DFT results

non-crystalline SiO₂ with an areal fluorine density of 4.1 atoms nm⁻², inhibitor layer of aniline (bound by aniline + F* → C6H6N* + HF), slab cell with a surface area of 1.45 nm² / rev-vdW-DF2//r2SCAN+rVV10 (remark: r2SCAN+rVV10 missed its lab check on layers' densities and losses; one patch of a glass that a learned potential made; the full layer is unfavourable at 200 °C and 100 Pa; the slab has a lower form; this layer may not form) / reaction energy per added molecule (from 2.8 to 3.4 per nm²): 0.46 eV / reaction energy per added molecule (from 3.4 to 4.1 per nm²): 1.10 eV
clean ruthenium (0001) surface, inhibitor layer of methanethiol (bound by MeSH → CH3S* + ½ H2), slab cell with a surface area of 1.57 nm² / optB88-vdW//r2SCAN+rVV10 (remark: r2SCAN+rVV10 missed its lab check on layers' densities and losses) / reaction energy per added molecule (from 0 to 0.6 per nm²): -2.28 eV / reaction energy per added molecule (from 0.6 to 1.3 per nm²): -2.17 eV / reaction energy per added molecule (from 1.3 to 2.5 per nm²): -2.06 eV / reaction energy per added molecule (from 2.5 to 3.2 per nm²): -1.94 eV / reaction energy per added molecule (from 3.2 to 4.4 per nm²): -1.89 eV / reaction energy per added molecule (from 4.4 to 5.1 per nm²): -1.66 eV
hydroxylated α-Al₂O₃(0001) surface with 15.3 bridging OH groups per nm², ordered monolayer of the aminosilane C8H21NSi (O-H* + R-SiMe2(NMe2) → O-SiMe2R* + HNMe2, R = butyl) / rev-vdW-DF2 (remark: not checked against measurements; a small difference, which magnifies errors) / reaction energy per added molecule (on going from 2.04 to 2.56 per nm², negative if favourable): -0.7 eV / reaction energy per added molecule (on going from 2.56 to 3.41 per nm², negative if favourable): 2.9 eV
a-HfO₂ with a surface OH coverage of 6.7 per nm², inhibitor layer of hexanethiol (bound by HexSH + OH* → C6H13S* + H2O), slab cell with a surface area of 1.19 nm² / ωB97M-V//r2SCAN+rVV10 (remark: r2SCAN+rVV10 missed its lab check on layers' densities and losses; one patch of a glass that a learned potential made; the full layer is unfavourable at 200 °C and 100 Pa) / reaction energy per added molecule (from 3.3 to 4.2 per nm²): -0.10 eV / reaction energy per added molecule (from 4.2 to 5 per nm²): 0.58 eV
bare Ta(110) substrate, ordered monolayer of the carboxylic acid C5H10O2 (R-COOH → RCOO* + ½ H2, R = butyl) / r2SCAN+rVV10 on rev-vdW-DF2 geometries (remark: not checked against measurements; a small difference, which magnifies errors; at one density or more, a carboxylate has bent over, and binds through its carbon too) / reaction energy per added molecule (on going from 3.72 to 4.35 per nm², negative if favourable): -7.4 eV / reaction energy per added molecule (on going from 4.35 to 5.21 per nm², negative if favourable): -0.3 eV
bare rutile TiO2(110), ordered monolayer of the phosphonic acid C12H27O3P (R-PO(OH)2 → RPO3H* + H*, R = dodecyl, H* on a surface anion) / optB88-vdW on rev-vdW-DF2 geometries (remark: not checked against measurements; sensitive to the slab's thickness; a small difference, which magnifies errors; at one density or more, protons moved, so the layer isn't quite the equation's product) / reaction energy per added molecule (on going from 2.61 to 3.49 per nm², negative if favourable): -3.3 eV
bare Cu(111) substrate, ordered monolayer of the thiol C11H22S (R-SH → RS* + ½ H2, R = undec-10-enyl) / BEEF-vdW on rev-vdW-DF2 geometries (remark: not checked against measurements; without the metal adatoms that real thiolates bind; a small difference, which magnifies errors) / reaction energy per added molecule (on going from 3.64 to 4.55 per nm², negative if favourable): -1.9 eV / reaction energy per added molecule (on going from 4.55 to 5.21 per nm², negative if favourable): 0.0 eV
β-Si₃N₄(0001) surface terminated with 6.0 OH nm⁻² and 6.0 NH nm⁻², inhibitor layer of bis(dimethylamino)dimethylsilane (bound by SiMe2(NMe2)2 + H* → SiC4H12N* + C2H7N), slab cell with a surface area of 1.50 nm² / r2SCAN+rVV10 (remark: this method missed its lab check on layers' densities and losses; the slab has a lower form) / reaction energy per added molecule (from 0 to 0.7 per nm²): -1.19 eV / reaction energy per added molecule (from 0.7 to 1.3 per nm²): -1.13 eV / reaction energy per added molecule (from 1.3 to 2 per nm²): -1.16 eV / reaction energy per added molecule (from 2 to 2.7 per nm²): 0.19 eV
bare TiN(100) slab, inhibitor layer of butyl(dimethylamino)dimethylsilane (bound by SiMe2(nBu)(NMe2) → SiC8H20N* + ½ H2), slab cell with a surface area of 1.78 nm² / r2SCAN+rVV10 (remark: this method missed its lab check on layers' densities and losses; this layer may not form) / reaction energy per added molecule (from 0 to 0.6 per nm²): -1.32 eV / reaction energy per added molecule (from 0.6 to 1.1 per nm²): -1.44 eV / reaction energy per added molecule (from 1.1 to 1.7 per nm²): -0.92 eV / reaction energy per added molecule (from 1.7 to 2.2 per nm²): -0.70 eV
clean molybdenum (110) surface, inhibitor layer of 1-octanethiol (bound by OctSH → C8H17S* + ½ H2), slab cell with a surface area of 1.54 nm² / r2SCAN+rVV10 (remark: this method missed its lab check on layers' densities and losses) / reaction energy per added molecule (from 3.9 to 4.6 per nm²): -2.65 eV / reaction energy per added molecule (from 4.6 to 5.2 per nm²): -2.63 eV / reaction energy per added molecule (from 5.2 to 5.9 per nm²): -3.04 eV / reaction energy per added molecule (from 5.9 to 6.5 per nm²): 0.26 eV
bare (111) surface of Cu₂O, ordered monolayer of the phosphonic acid C2H7O3P (R-PO(OH)2 → RPO3H* + H*, R = ethyl, H* on a surface anion) / r2SCAN+rVV10 on rev-vdW-DF2 geometries (remark: not checked against measurements; a non-stoichiometric surface may be more stable; a small difference, which magnifies errors; at one density or more, not every molecule is bonded to the surface; at one density or more, protons moved, so the layer isn't quite the equation's product; at one density or more, includes a rearrangement of the surface) / reaction energy per added molecule (on going from 3.23 to 4.84 per nm², negative if favourable): -1.9 eV
bare W(110) substrate, ordered monolayer of the carboxylic acid C13H10O2 (R-COOH → RCOO* + ½ H2, R = biphenyl-4-yl) / rev-vdW-DF2 (remark: not checked against measurements; a small difference, which magnifies errors) / reaction energy per added molecule (on going from 4.04 to 4.72 per nm², negative if favourable): -3.0 eV